Simulation summary

We ran SevenNet-0+D3(BJ) (machine-learned potential) on a neutral vacancy on the O sublattice (V_{O}) in sinoite (Si2N2O) (relative to the pure elements, supercell of 30 atoms) and found that its E_form is 6.70 eV.
When the (110) surface of InGaN2 (I-42d) (6.8 Å film) is calculated with DFT (PBEsol), the EA is 4.52 eV.
When bcc Fe (001) (Im-3m, #229) (9.9 Å slab) is calculated with r²SCAN+rVV10, the total magnetic moment per atom is 2.77 μ_B/atom.
When In substituting for Sn (site 1 of 4) in Sn4GeSi3 (R3m) (under +1% of biaxial strain in the (0001) plane, 25% In) is calculated with DFT (PBEsol), the a is 4.266 Å, the cell length c is 42.82 Å, the avg. dopant–NN distance (4 neighbors) is 2.794 Å and the per-atom volume change ΔV/V_0 is 2.013 %.
We ran DFT (PBE) on a substitutional O dopant (O_{C}) in C (I41/amd, #141) ((001)-oriented, in-plane biaxial strain of -1%, 1 of 32 sites doped) (remark: doubtful: it includes the strain energy of another functional's geometry) and found that its substitution energy is 5.74 eV.
We ran HSE06 hybrid DFT on ordered Hg0.5Zn0.5Te (11-20) (P3m1, #156) (9.0 Å slab) and found that its E_vac − E_VBM is 5.73 eV.
We ran LDA+U on ordered VOCl0.5Br0.5 (Pmm2, #25) and found that its total magnetic moment per atom is 0.67 μ_B/atom.
When a neutral vacancy on the Rh sublattice (V_{Rh}) in HfRh3 (Pm-3m, #221) (32-atom simulation cell, Hf-rich chemical potentials) is calculated with PET-OMAD-S (machine-learned potential), the E_form is 1.19 eV.
We ran DFT-LDA on sphalerite-type CdTe and found that its a is 6.423 Å. In experiments on CdTe (F-43m), a = 6.482 Å.
When ZnAg3 (P63/mmc) is calculated with r2SCAN meta-GGA, the a is 5.709 Å, the cell length c is 4.668 Å, the density is 9.802 g cm⁻³, the average nearest-neighbour interatomic distance is 2.828 Å and the smallest interatomic separation is 2.822 Å.
When a neutral vacancy on the C sublattice (V_{C}) (next to 3 Si and 1 Ti) in TiSiC2 (P3m1, #156) (relative to the pure elements, supercell of 36 atoms) is calculated with PET-OMat-S+D3(BJ) (machine-learned potential), the E_form is 1.70 eV.
We ran r2SCAN meta-GGA on Ti3MoSi2C6 (100) (C2, #5) (4.8 Å slab) and found that its average nearest-neighbour interatomic distance is 1.864 Å, its distance between the top and bottom atomic planes of the slab is 3.315 Å and its smallest interatomic separation is 1.794 Å.
When CdPbSTe (11-20) (R3m, #160) (4.2 Å slab) is calculated with DFT (PBEsol), the surface energy σ is 0.19 J/m^2.
We ran r2SCAN meta-GGA on the (0001) surface of β-Ge3N4 (P63/m) (6.2 Å film) (remark: doubtful: it includes the strain energy of another functional's geometry) and found that its surface energy σ is 2.17 J/m^2.
We ran DFT (PBE) on IrRhZnGe (F-43m, #216) and found that its lowest optical phonon frequency at Γ (imaginary shown as negative) is 141.7 cm-1.
We ran DFT (PBEsol) on t-ZrO2 (100) (7.2 Å slab) and found that its EA is 2.60 eV. In the lab, ZrO2 (phase not stated) shows an electron affinity of 2.07 eV.
We ran DFT (PBE) on WMo2 (001) (Fmmm, #69) (6.7 Å slab) and found that its density of states within about 0.2 eV of the Fermi energy is 0.939 states/eV per atom.
We ran LDA+U on TiGe2O6 (001) (C2, #5) (5.9 Å slab) and found that its E_vac − E_VBM is 8.09 eV.
When Hf6ZrC7 (R-3m, #166) is calculated with PET-MAD-S 1.6 (machine-learned potential), the shear modulus (VRH average) is 171.8 GPa, the E_VRH is 407.6 GPa, the elastic stiffness constant C11 is 439.4 GPa, the elastic stiffness constant C12 is 97.33 GPa, the elastic stiffness constant C13 is 113.5 GPa and the elastic stiffness constant C33 is 422.0 GPa.
When a 2D slab of Mg2CaCl6 is calculated with HSE06 hybrid DFT, the calculated bandgap is 7.10 eV.
We ran r²SCAN+D4 on neutral Te on the In site (Te_{In}) in ordered In0.25Ga0.75Te0.25Se0.75 (P3m1, #156) (-0.75% biaxial epitaxial strain on (0001) (ordered-phase indexing), 32-atom simulation cell) and found that its M_tot per cell is 1 μ_B and its highest spin magnetic moment among all atomic sites is 0.305 μ_B.
When a neutral vacancy on the S sublattice (V_{S}) in ordered AlTe0.25Se0.5S0.25 (P3m1, #156) (relative to the pure elements, supercell of 32 atoms) is calculated with DFT-LDA (remark: doubtful: it includes the strain energy of another functional's geometry), the E_form is 4.05 eV.
We ran DFT (PBE) on HfO2 (100) (P42/nmc, #137) (5.4 Å slab) (remark: doubtful: it includes the strain energy of another functional's geometry) and found that its surface energy σ is 1.65 J/m^2.
When TiV4Si3 (101) (I4/mcm, #140) (4.2 Å slab) is calculated with DFT (PBE), the average nearest-neighbour interatomic distance is 2.428 Å, the distance between the top and bottom atomic planes of the slab is 2.639 Å and the smallest interatomic separation is 2.353 Å.